Simulation summary

Within r²SCAN, interstitial fluorine at the commensurate Ti(0001)/RuAl(110) interface (lowest-energy interstitial site, 1 solute atom per 1.26 nm², 10:18 surface-cell match, 5.3° rotation, Ti strains of -2.2% and -4.2%) (remark: not checked against measurements; an idealized interface, with no sites tried inside the Ti; a lower, rearranged form isn't counted; it has slipped into the other material's first layer) is found to have a ΔE for moving the solute from an interstitial site in bulk RuAl to the segregation site (negative = downhill) of -4.07 eV. Within HSE06 (partly with r2SCAN force constants) + T-matrix and Boltzmann transport, interstitial Ru in AlN (aluminum nitride) (+2 charge state, 1 × 10²⁰ defects per cm³, excluding scattering by free carriers, isotropic average) (remark: the same calculation in r2SCAN missed its lab check on dopants that give free carriers; the defect's scattering is probably a little low) is found to have a lattice thermal conductivity at 300 K with a boundary scattering length of 20 nm of 24.7 W m⁻¹ K⁻¹, a lattice thermal conductivity at 300 K with a boundary scattering length of 100 nm of 45.9 W m⁻¹ K⁻¹ and a lattice thermal conductivity at 300 K with a boundary scattering length of 1000 nm of 72.2 W m⁻¹ K⁻¹. Within HSE06, Sc on Hf's site next to Ta on Hf's site in HfZrO4 [Pc] (polar orthorhombic phase, Hf and Zr in alternate (001) planes, charge -1, spin 1/2, about C1 symmetry, nucleus: Ta with 7 O at 2.04 to 2.28 Å, part of the defect and with the most spin) (remark: transition-metal guests' couplings missed their lab check; much of the isotropic part may be the PAW potential's error; the PAW potential made test molecules' isotropic parts too large; the orbital term is left out, and may be large; the isotropic part lacks core polarization; in a test radical the isotropic part was over 25% off the all-electron value) is found to have a tantalum-181 hyperfine A-tensor principal value closest to zero of -359 MHz, a ¹⁸¹Ta hyperfine matrix eigenvalue with the middle absolute value of -421 MHz and a ¹⁸¹Ta hyperfine tensor principal value of largest magnitude of -617 MHz. Within r2SCAN+rVV10, a neutral In atom on Si's site in clean Si(001)-(2×1) with its surface layer replaced by As (surface supercell of 2.36 nm²) is found to have a bond length averaged over all bonds from a second-atomic-layer In atom to the host lattice of 2.62 Å, a mean host–In bond length for substitutional In in the third atomic layer between the dimer rows of 2.58 Å, a ⟨d(In–host)⟩, layer 4, between dimer rows of 2.56 Å, a mean bond length of In to its host neighbors in the fourth layer below a dimer row of 2.51 Å, a mean distance from indium in the sixth atomic layer to its bonded host neighbours of 2.54 Å and a mean nearest-neighbour In–host distance in the ninth atomic layer of 2.53 Å. cubic SrTiO3 (Pm-3m) with F on 2.08% of the O sites (1.0×10²¹ cm⁻³) (periodic array of neutral dopants, at the undoped r2SCAN lattice, site symmetry 4/mmm) was studied in r²SCAN (remark: not checked against measurements; forms that distort the whole host were lower), where its mean NN distance dNN of F equals 2.095 Å, its magnitude of the F off-centring from the lattice site equals 0.00 Å and its mean nearest-neighbour distance at the substitution site in the pristine host equals 1.953 Å. Ru(acac)3(ads) on Ru(10-15) at a precoverage of 5.9 O nm⁻² (1.69 nm² cell, acac: acetylacetonate) was studied in RPBE//rev-vdW-DF2 (remark: the same calculation in rev-vdW-DF2 missed its lab check on clean surfaces; the layer rearranges into a higher form than its reference, and a lower one may exist; the search may have missed a lower arrangement of the layer), where its E_ads (negative if bound) equals 1.56 eV and its weakening of adsorption relative to the clean surface (positive if weaker) equals 3.00 eV. Within RPBE on PBEsol geometries, Ir on Ta's site at the 1/2⟨111⟩ screw dislocation in Ta [Im-3m] (Burgers vector 1/2⟨111⟩, line along ⟨111⟩, one defect per 8.5 Å of line) (remark: the same calculation in r2SCAN missed its lab check; only the best place tried, as it's hardly bound or is repelled) is found to have a defect–dislocation binding energy, positive for attraction of -0.05 eV. Within HSE06 on r2SCAN geometries, an O atom (bonded to 3 In and 1 Ga; 3.45 Å from the defect) at an O vacancy holding one H (charge +1; as H on metal; the missing O was bonded to 2 In and 2 Zn; nearest metals In at 1.9 Å, Zn at 2.0 Å, Zn at 2.4 Å, In at 2.6 Å and Ga at 3.5 Å) in amorphous In-Ga-Zn oxide (In:Ga:Zn = 5:1:3) (remark: such values missed their lab check; a learned potential made the glass) is found to have a nuclear quadrupole coupling constant C_Q of ¹⁷O of -3.17 MHz. Within r2SCAN on r2SCAN+rVV10 geometries, a surface Zn atom (bonded to O and 2 F, and to Cl of the adsorbate; 0.2 Å below the adsorbate-free surface's top heavy atom) beside intact adsorbed SiMe3Cl on wurtzite ZnO(10-10) fluorinated to 11.9 F/nm² (adsorption density 0.75 nm⁻²) (remark: the surface is metastable, as it has a lower form; at best metastable, as a reacted form is lower; a bond of the surface opens) is found to have a Zn Bader charge (ground state) of 1.38 e and a Bader charge of Zn with the core hole (hole charge included) of 1.97 e. atomic F adsorbed on Al/Cu-terminated η2-CuAl(001) (axes b < c < a) was studied in detailed balance with unit sticking on r2SCAN+rVV10//rev-vdW-DF2 (remark: the same calculation in rev-vdW-DF2 missed its lab check on binding energies), where its log10(kd/s⁻¹) for desorption at 200 °C equals -45.5, its log10(kd/s⁻¹) for desorption at 300 °C equals -35.1 and its log10(kd/s⁻¹) for desorption at 400 °C equals -27.7. Within rev-vdW-DF2//r2SCAN+rVV10, the reaction N-H* + ZrCp(NMe2)3 → N-Zr(C5H5)(NMe2)2* + HNMe2 (first ligand exchange) on TiN(111), with a full layer of NH in the places of the next N (surface supercell of 0.93 nm²) (remark: r2SCAN+rVV10 missed its lab check on barriers; a lower path may exist; crowded by its periodic images) is found to have a barrier height referenced to the adsorbed state of 1.59 eV, a TS energy vs. separated reactants of 0.78 eV and a reverse barrier from the adsorbed products of 0.17 eV. adsorbed Br on the H-saturated Si(111) surface, one H per surface Si atom (0.87/nm² coverage) was studied in r2SCAN+rVV10 (remark: not checked against measurements), where its adsorption energy E_ads (negative = exothermic) equals -1.04 eV and its ΔE_ads relative to ½ Br2(g) equals 0.13 eV.